compound	case	functional	remark	result
clean Mo(110)	reaction [O]* + Mo(NtBu)2(NMe2)2 → NMe2* + [O]Mo(NtBu)2(NMe2) (Mo(NtBu)2(NMe2)2 = bis(tert-butylimido)bis(dimethylamido)molybdenum) at a full inhibitor layer of acetic acid (bound by AcOH → C2H3O* + O* + ½ H2; 3.9 per nm²), 1.54 nm² surface unit cell	r2SCAN+rVV10	not checked against measurements	reaction energy including product desorption, relative to the separated reactants 2.66 eV
CH3NH(a) → CH3N(a) + H(a) on the Ru(10-15) facet	-	rev-vdW-DF2	not checked against measurements	energy of reaction with all species adsorbed separately -0.25 eV
amorphous HfO2 with 6.7 OH per nm²	reaction C5H13O2Si* + H2O → C5H14O3Si + H* at a full inhibitor layer of trimethoxy(propyl)silane (bound by Si(nPr)(OMe)3 + H* → SiC5H13O2* + CH4O; 2.5 per nm²), 1.19 nm² cell	optB88-vdW//r2SCAN+rVV10	r2SCAN+rVV10 missed its lab check on layers' densities and losses; one patch of a glass that a learned potential made	ΔE_rxn (separated reactants → adsorbed products) -0.17 eV; reaction energy including product desorption, relative to the separated reactants 1.27 eV; energy required to desorb the gaseous product 1.44 eV
a-SiO2 with an OH site density of 4.1 sites/nm²	reaction [C2H3O2]* + MoOF4 → F* + [C2H3O2]MoOF3 at a full inhibitor layer of acetic acid (bound by AcOH + OH* → C2H3O2* + H2O; 3.4 per nm²), 1.45 nm² surface unit cell	ωB97M-V//r2SCAN+rVV10	not checked against measurements; one patch of a glass that a learned potential made; the slab has a lower form	ΔE_rxn (separated reactants → adsorbed products) -1.12 eV; reaction energy including product desorption, relative to the separated reactants -0.20 eV
reaction Rh(EtCp)(cod)* + O* → Rh(cod)* + cyclo[C(CH2CH3)(O)CHCHCHCH]* on Rh(211)	cod: 1,5-cyclooctadiene	optB88-vdW//rev-vdW-DF2	this method puts whole depositions too far uphill	energy of reaction with all species adsorbed separately -0.76 eV